| Formula | Symmetry | Functional | Result | experiment |
|---|---|---|---|---|
| AgSbSe2 (silver antimony selenide) | No. 15 | r2SCAN meta-GGA | mean Bader effective charge QB of Ag 0.41 e; mean Bader effective charge QB of Sb 0.96 e; mean Bader effective charge QB of Se -0.69 e | - |
| ZnSO4 (zinc sulphate) | No. 31 | r2SCAN shifted to the HSE06 gap | refractive index n along [100] at λ = 589 nm 1.71; real part of the refractive index for E ∥ b at 589 nm 1.73; refractive index nc at 589 nm 1.74 | ZnSO4 (zinkosite, Pnma): refractive index = 1.669 (at 589 nm) |